{"formula": "m-VLaO4", "xc": "r²SCAN", "elastic tensor component C11 [GPa]": 223, "elastic tensor component C12 [GPa]": 58.1, "elastic tensor component C13 [GPa]": 62.7, "elastic tensor component C22 [GPa]": 190, "elastic tensor component C23 [GPa]": 68.7, "elastic tensor component C33 [GPa]": 162}
{"formula": "PdSeS", "sg": "P212121", "xc": "r2SCAN+rVV10", "elastic tensor component C11 [GPa]": 168, "elastic tensor component C12 [GPa]": 28.8, "elastic tensor component C13 [GPa]": 31.1, "elastic tensor component C22 [GPa]": 210, "elastic tensor component C23 [GPa]": 23.6, "elastic tensor component C33 [GPa]": 34.6}
{"formula": "ordered Ba0.5Sr2.5As2", "sg": "#12", "xc": "r2SCAN+rVV10", "elastic tensor component C44 [GPa]": 20.7, "elastic tensor component C55 [GPa]": 7.6, "elastic tensor component C66 [GPa]": 28.5, "elastic tensor component C15 [GPa]": 3.5, "elastic tensor component C25 [GPa]": -1.2, "elastic tensor component C35 [GPa]": 1.2}
{"formula": "Mn4Pd5Cu", "sg": "Pmmm", "xc": "r²SCAN", "elastic tensor component C11 [GPa]": 230, "elastic tensor component C12 [GPa]": 131, "elastic tensor component C13 [GPa]": 68.6, "elastic tensor component C22 [GPa]": 202, "elastic tensor component C23 [GPa]": 131, "elastic tensor component C33 [GPa]": 238}
{"formula": "VZnSi2O6", "sg": "#15", "xc": "r2SCAN+U", "elastic tensor component C44 [GPa]": 63.0, "elastic tensor component C55 [GPa]": 48.6, "elastic tensor component C66 [GPa]": 73.5, "elastic tensor component C15 [GPa]": 19.8, "elastic tensor component C25 [GPa]": 21.8, "elastic tensor component C35 [GPa]": 36.9}
{"formula": "Cd2Hg2MgSe5", "sg": "#119", "xc": "r2SCAN+rVV10", "elastic tensor component C11 [GPa]": 77.1, "elastic tensor component C12 [GPa]": 34.4, "elastic tensor component C13 [GPa]": 47.9, "elastic tensor component C33 [GPa]": 62.0, "elastic tensor component C44 [GPa]": 21.3, "elastic tensor component C66 [GPa]": 7.9}
{"formula": "BiRhTh", "sg": "#216", "xc": "r2SCAN+rVV10", "elastic tensor component C11 [GPa]": 205, "elastic tensor component C12 [GPa]": 71.1, "elastic tensor component C44 [GPa]": 35.4}
{"formula": "Y2MgSn", "sg": "P4/mmm", "xc": "r²SCAN", "elastic tensor component C11 [GPa]": 96.1, "elastic tensor component C12 [GPa]": 20.3, "elastic tensor component C13 [GPa]": 47.7, "elastic tensor component C33 [GPa]": 79.3, "elastic tensor component C44 [GPa]": 50.7, "elastic tensor component C66 [GPa]": 18.8}